Calculations on Al3 As7 In2 Sc2 (Cm) with PET-OMat-S (machine-learned potential) yield a volume per atom of 20.9 Å3/atom.
Calculations on SrPdNiBiSb (P4/nmm) with DFT-r2SCAN yield a density of electronic states g(E) within roughly 0.2 eV on either side of the Fermi level of 0.507 states/eV per atom.